Simulation summary

We ran r2SCAN+rVV10 on HoRuGa3 in Pm-3m and found that its mean atomic volume is 16.9 Å3/atom.
When Cu2GeSe4Sr in P3_121 is calculated with r2SCAN, the ΔHf is -0.81 eV per atom.
We ran r2SCAN on N4Sc5Zr in C2/m and found that its Wulff shape elongation is 1.01, its flatness of the equilibrium crystal habit is 1.09, its relative area of the most exposed facet family in the Wulff construction is 62 %, its Wulff-shape surface energy Σγ_hkl A_hkl/ΣA_hkl is 1.315 J/m^2, its formation energy at a particle size of 5 nm is -1.537 eV per atom and its sphericity of the Wulff shape is 0.82.
We ran r2SCAN+rVV10 on Hg2MgSSe2 in Cmc2_1 and found that its modulus of rigidity is 14 GPa and its Young's modulus is 39 GPa.
We ran the study of a defect (r2SCAN+rVV10, against HSE06's band edges) on a Ge_As center in lead(II) arsenite (PbAs2O4) in P2_1/c and found that its ΔEf of the defect at midgap under optimal growth conditions for its formation is 1.22 eV.
We ran r2SCAN on a Be_i center in monoclinic B3Ni4 and found that its Eb of one added Be atom is -0.69 eV, its relaxation volume Ω_rel of an interstitial beryllium atom is 8.9 Å3 and its total magnetic moment of the cell with one extra Be atom relative to the pristine cell is 0.00 μ_B.
When MgCd4O5 in P3m1 is calculated with a fit to the RPA's screening (on r2SCAN's bands), the range-separation parameter is 1.25 Å⁻¹.
When HfMoP in P-62m is calculated with r2SCAN, the mass density is 10.83 g/cm³, the signed distance to the hull of all other phases (positive above) is -76 meV atom⁻¹, the atomization energy per atom is 6.16 eV per atom and the density of states at the Fermi energy is 0.33 per eV per atom.
When OTi12Zr6 in R-3m is calculated with r2SCAN, the ΔHf is -0.26 eV per atom.
When Ba3In4O9 in R32 is calculated with r2SCAN, the ΔHf is -2.24 eV per atom.
When CuGeZr(210) surface in Pnma is calculated with r2SCAN, the work function is 4.24 eV.
When a B_i center in In4O12Sn3 in P-1 is calculated with the study of a defect (r2SCAN, against HSE06's band edges), the ΔEf of the defect at midgap under optimal growth conditions for its formation is -2.35 eV and the interstitial formation energy at mid-gap (elemental reference) is -4.96 eV.
When Zr3Zn5 in Cmcm is calculated with r2SCAN+rVV10, the calculated band gap is 0.00 eV.
When Mg3O20Ti9 in Cm is calculated with PBEsol (remark: the magnetic order is undecided), the net magnetic moment μ is 0.03 μ_B/atom.
When C2InLiO6(10-14) surface in R-3 is calculated with r2SCAN, the surface energy per unit area is 0.56 J/m^2.
When CGa3N3Si in Pmn2_1 is calculated with HSE06, the calculated smallest valence-to-conduction band separation at the same k-point is 3.45 eV and the bandgap calculated with spin–orbit coupling (SOC) is 3.45 eV.
When Ba8Sr7WO4(O2)14 in P1 is calculated with r2SCAN, the mean atomic volume is 16.2 Å3/atom.
We ran r2SCAN+U+rVV10 on the (100) surface of murdochite-type Ni6MnO8 in Fm-3m and found that its semi-local DFT electron affinity (EA) is 3.59 eV and its depth of the valence band maximum below the vacuum level in semilocal DFT is 5.91 eV.
When a Vac_Cu^{0} center in Cu2HgSnTe4 in I-42m (copper-rich environment) is calculated with r2SCAN, the formation energy is 0.35 eV.
We ran r2SCAN+rVV10 on Gd3InO in Pm-3m and found that its modulus of rigidity is 51 GPa and its Young's modulus is 128 GPa.
We ran r2SCAN+rVV10 on Cs2Zn3SnP4 in Ibam and found that its splitting between the lowest and next conduction bands at the conduction band minimum is 1.07 eV, its smallest separation ΔE_min to the next band for near-edge hole states is 0.02 eV, its minimum eigenvalue of the hole effective-mass tensor is 0.46 m₀, its effective hole mass mh* along the direction of largest mass is 2.69 m₀, its energy separation between the VBM and the opposite-spin valence band edge is 0.00 eV and its splitting between the top two valence bands at the VBM is 0.05 eV.
When AsBi3Se3 in R3m is calculated with r2SCAN, the mean atomic volume is 29.7 Å3/atom.
We ran r2SCAN on Ca2Si3Zn6 in P-62m and found that its modulus of rigidity is 49 GPa and its Young's modulus is 120 GPa.
We ran r2SCAN on Ba2Cu2S3 in C2/m and found that its ΔHf is -1.43 eV per atom.
We ran the study of a defect (r2SCAN+rVV10, against HSE06's band edges) on N on S's site in SrSI in C2/m and found that its ΔEf of the defect at midgap under optimal growth conditions for its formation is 3.69 eV.
When CdCu2Se4Si in Pmn2_1 is calculated with HSE06, the net magnetic moment μ is 0.00 μ_B/atom.
When the (31-1) surface of Zr4Zn2O in C2/m is calculated with r2SCAN, the surface energy per unit area is 1.64 J/m^2.
When Ba4P4Ti in P-43n is calculated with HSE06, the calculated band gap is 1.69 eV.
We ran r2SCAN on Al4AsFe9La6(001) surface in I4/mcm (remark: on the La side of (001), next to La, at a higher saddle than the lowest, with the bond at 1.19 Å) and found that its ETS(N2 dissociation, r²SCAN) is -0.795 eV.
We ran r2SCAN on a Vac_Se^{0} center in Cu2Se3Si in Cc (selenium-rich environment) and found that its formation energy is 2.14 eV.
We ran r2SCAN+rVV10 on BiO2Zr2 in I4/mmm and found that its modulus of rigidity is 74 GPa and its Young's modulus is 191 GPa.
When triclinic tungstic oxide is calculated with derived from HSE06, and from the study of self-trapping (r2SCAN+rVV10, with the carrier's self-interaction removed), with any spin-orbit correction, the calculated bandgap with any SOC correction, minus the depth of the hole polaron level is 1.75 eV.